WO3 (P63), temperature: 300
functional: Boltzmann equation in PET-MAD, on a structure that the potential relaxed and DFT didn't
share of the lattice thermal conductivity that is tunnelling between modes at 300 K by the Boltzmann equation in a learned potential: 15.17 %
share of the heat-carrying phonons' scattering that is by four-phonon collisions at 300 K by the Boltzmann equation in a learned potential: 7.7 %
free path beyond which half of the heat is carried at 300 K by the Boltzmann equation in a learned potential: 7.4 nm
lattice thermal conductivity along a at 300 K by the Boltzmann equation in a learned potential: 3.09 W/(m K)
lattice thermal conductivity along b at 300 K by the Boltzmann equation in a learned potential: 3.09 W/(m K)
lattice thermal conductivity along c at 300 K by the Boltzmann equation in a learned potential: 7.51 W/(m K)

AgInAlOF5 (Imma)
functional: r²SCAN+rVV10
calculated band gap: 1.8 eV

NaMg3NbAs4 (P-43m)
functional: r2SCAN
net moment: 0.0 μB/atom

LiBa4Ge2ON5 (P-1)
functional: r2SCAN
net moment: 0.0 μB/atom

DyTaN2 (Pnma), (102) slab
functional: r2SCAN
surface energy: 2.2 J/m2

β-boron trioxide, (310) slab
functional: r2SCAN
surface energy: 0.8 J/m2
lab value: B2O3 (phase not stated): mean surface energy 0.096 J/m² (solid)

Li5SbO5 (C2/m)
functional: r2SCAN
energy of formation: -2.0 eV/atom

Ni4Be4P (R3m)
functional: r2SCAN
energy of formation: -0.4 eV/atom